Calculated properties

1. CaMg2Cu2 [C2/m]: SevenNet-l3i5 (machine-learned potential) (remark: without LO-TO splitting) ω_max(Γ) 236 cm^-1